DFT (PBEsol) predicts that the band of the symmetric C-H stretch of CH3 bonded to N (one mode per cell) at the reacting site after the step NMe2* → NMe* + CH3* (earlier: NMe2 is adsorbed alone) on bare Ru(0001) surface (cell area 1.0 nm²) (remark: the product may have lower forms) has an average length of the stretching bonds of 1.105 Å.

hybrid DFT (HSE06) gives Ni on La's site in hexagonal La2O3 (space group P-3m1) (charge -1, spin 1, about C3v symmetry, nucleus: O with 1 Ni at 2.03 Å and 3 La at 2.41 to 2.48 Å, 2.03 Å from the atom with the most spin, mean of 3 alike) a p-projected spin magnetization within the atom's PAW sphere of 0.033 electrons.

RPBE//r2SCAN+rVV10 predicts that GaN(0001) with F at three quarters of a monolayer relative to top Ga, after HF adsorption of 3.8 per nm² (1.05 nm² surface cell) (remark: a rebuilt layer, which a real surface needn't reach; the polar slab has an unscreened field) has a shift of the vacuum level from the unmodified surface, relative to the potential deep in the slab of -0.75 eV.

r2SCAN+rVV10 predicts that the etch step (*Si)(*SiH)2SiF + HF(g) + NH3(g) → (*SiH)2SiF2 + *SiH + NH3(g) (HF breaking the Si-Si back bond, with NH3 as the proton's relay) on Si(110) with a single hydrogen atom chemisorbed on each first-layer silicon atom (1.25 nm² surface cell) (remark: the saddle may be that of another motion) has a ZPE correction to E_a (adsorbed state → TS) of 0.09 eV and a zero-point vibrational energy (ZPVE) contribution to the transition state energy relative to isolated reactants of 0.24 eV.

rev-vdW-DF2 predicts that the reaction CH3OH* → CH2OH* + H* on Rh(111) precovered with 1.3 hfac per nm² (1.57 nm² cell, hfac: hexafluoroacetylacetonate) (remark: this method missed its lab check on clean surfaces' barriers) has a forward activation barrier from the adsorbed reactant of 0.78 eV and a reverse activation energy relative to the separately adsorbed products of 0.73 eV.

r2SCAN+rVV10 predicts that the band of the C-C stretch of CH2 bonded to two C (mixed with the bend of CH bonded to two C and Ru; one mode per cell) at the reacting site after the step Ru(chd)(CO)3 → Ru(chd)(CO)2* + CO (chd = 1,3-cyclohexadiene) on surface-hydroxylated α-Al2O3(0001) with bridge-bonded OH at an areal density of 15.3 nm⁻² (cell area 1.4 nm²) (remark: the product may have lower forms) has an average length of the stretching bonds of 1.518 Å, a longitudinal Cartesian force constant between the bonded atoms of 17.8 eV/Å² and a portion of the band attributable to the stated motion of 24 %.

hybrid DFT (HSE06) predicts that Al on Zr's site next to N on O's site in HfZrO4 (space group Pc) (polar orthorhombic phase, Hf and Zr in alternate (001) planes, charge -1, spin 1/2, on the O site with 1 Hf and 2 Zr at a mean 2.11 Å, about C1 symmetry, nucleus: Zr with 6 O at 2.02 to 2.35 Å and 1 N at 2.25 Å, 2.25 Å from the atom with the most spin) (remark: the isotropic part lacks core polarization) has an anisotropic component (A∥ − A_iso)/2 of the ⁹¹Zr hyperfine tensor of -0.74 MHz.

r2SCAN+rVV10 predicts that SiH2(NEt2)2 adsorbed on bare β-Si3N4(0001) (coverage 0.67 per nm², reacted: split into SiC8H21N2 (on N and Si) and H (on Si), 1 Si-H bond opened) (remark: not checked against measurements; the surface is metastable, as it has a lower form; other products may be lower) has an adsorption energy of the reacted state relative to the gas-phase molecule (negative if exothermic) of -5.37 eV.

rev-vdW-DF2 gives the band of the O-H stretch of weakly hydrogen-bonded OH bonded to Si (the lower in wavenumber of 2 such; one mode per cell) at the reacting site before the step O-SiMe3* + MoO2Cl2 → O-MoO2Cl* + SiMe3Cl (earlier: SiMe3(NMe2) binds at O-H and loses NMe2 as HNMe2) on α-cristobalite SiO2(101) with 4.9 single silanols per nm² (1.6 nm² cell) an average length of the stretching bonds of 0.981 Å.

DFT (r2SCAN) gives Nb on the Hf site complexed with Sr on the Hf site in monoclinic hafnium dioxide (in the q = -1 charge state) (remark: such values missed their lab check) an O 1s binding energy shift from the defect-free crystal in the initial-state approximation, for one atom 3.2 Å from the defect centre (lower value of 2 site types at this distance) of -0.58 eV, an initial-state O 1s core-level shift (CLS, binding-energy scale) from pristine bulk for one atom in the shell 3.2 Å from the defect center, higher in value of the shell's 2 site classes of -0.40 eV, an initial-state O 1s core-level binding energy shift relative to the pristine crystal for an atom 3.4 Å from the defect center of 0.01 eV, an initial-state O 1s core-level binding energy shift relative to the pristine crystal for an atom 3.6 Å from the defect center of -0.64 eV, an initial-state O 1s core-level binding energy shift relative to the pristine crystal for an atom 3.8 Å from the defect center of 0.13 eV and an initial-state O 1s core-level binding energy shift relative to the pristine crystal for an atom 4.0 Å from the defect center of -0.66 eV.

HSE06 ΔSCF gives an O atom (bonded to 1 Si at 1.65 Å, 1 Zr at 2.07 Å and 1 Hf at 2.47 Å; 3.6 Å from the defect's centre; at the interface) at an O vacancy with added 2 H (charge +2; 0.7 Å into the amorphous SiO2 from the interface) in a stack of orthorhombic Hf0.5Zr0.5O2(100) slab supported on non-crystalline SiO2 (remark: atoms' shifts narrowly missed their lab check; one small model of the interface; the alloy is an ordered stand-in; includes a wider rearrangement of the stack) an O 1s CLS referenced to the mean line inside the orthorhombic Hf0.5Zr0.5O2 without the defect of 1.09 eV.

DFT (r2SCAN) gives Mg on the Sc site complexed with N on the O site in cubic scandium(III) oxide (charge +3, C1 symmetry, local vibrational mode: the highest of 2, mainly a stretch of O-N) (remark: its lab check passed, but had no case like this) a vibrational frequency in the harmonic approximation of 1133 cm-1, a localised-mode wavenumber in the harmonic approximation for ¹⁵N rather than ¹⁴N on the defect's N site of 1110 cm-1 and a harmonic wavenumber after ¹⁶O → ¹⁸O isotopic substitution of one oxygen atom 1.34 Å from the defect's nitrogen of 1113 cm-1.

optB88-vdW//rev-vdW-DF2 gives the reaction Ir(CH2CHCHCH2)(Cp)* → Ir(cyclo[CCHCHCHCH])(CH2CHCHCH2)* + H* on Ir(100) (remark: the same calculation in rev-vdW-DF2 missed its lab check) a forward activation barrier from the adsorbed reactant of 0.62 eV and an E_TS − E(gas-phase reactant) of -0.81 eV.

CCSD(T)//ωB97X-D3(BJ) gives the gas-phase dissociative electron attachment e⁻ + SeH(OSiMe3) → SeH + OSiMe3⁻ (remark: not checked against measurements) a 0 K thermochemical limit for the reaction of -0.31 eV.

DFT (r2SCAN) predicts that an O atom (bonded to 4 In; 3.36 Å from the defect) at interstitial H (charge -1; as H on metal; nearest metals Zn at 1.7 Å, In at 1.9 Å, Zn at 2.2 Å, In at 2.5 Å and Zn at 2.9 Å) in indium zinc oxide (amorphous, 1 In per 3 Zn) (remark: not checked against measurements; a learned potential made the glass; usually not the lowest form at this charge; without the cell's charged background, about 0.2 eV higher per unit of positive charge; with the core hole its sign may differ) has an O 1s binding energy shift without final-state effects, relative to the O average in the defect-free film of 0.00 eV and an initial-state ΔBE(O 1s) vs. the same atom without the defect of 0.00 eV.

LAK on r2SCAN geometries predicts that an O atom (of a hydroxyl; neighbours Ga at 1.83 Å (which has 4 O), In at 2.19 Å (6 O); H at 0.973 Å; 0.97 Å from the defect) at interstitial H (charge -1; as a hydroxyl; nearest metals Ga at 2.3 Å, In at 2.6 Å, In at 2.8 Å, In at 2.8 Å and Ga at 3.0 Å) in amorphous indium gallium zinc oxide with an atomic ratio of In:Ga:Zn = 3:1:2 (remark: such values missed their lab check; a learned potential made the glass; it may ionize in a larger cell; metals trap two of the electrons, and in HSE06 such forms are almost never as stable as charge +1; the sign means little, as η is near 1) has a NQCC C_Q for ¹⁷O of -6.24 MHz and an asymmetry parameter of the nuclear quadrupole interaction of 0.81.